Calculated properties

| crystal | space group | case | functional | remark | result |
|---|---|---|---|---|---|
| Co₃Cu | C2/m | - | LAK | - | computed energy gap 0.00 eV |
| InCu₃O₂ (0001) surface | R3̄m | 16.2 Å thick film | GGA-PBEsol | - | average nearest-neighbor distance 1.922 Å; film thickness measured between the outermost atomic centers 14.15 Å; smallest interatomic separation 1.809 Å |
| Cd₃S₂Se (100) surface | Imm2 | 8.4 Å thick film | r²SCAN | - | surface formation energy 0.41 J/m2 |
| ScSbSeTe₂ | R3m | neutral Te self-interstitial (Teᵢ), 35-atom supercell, referenced to the pure elements | rSCAN | doubtful: it includes the strain energy of another functional's geometry | energy of formation 3.01 eV |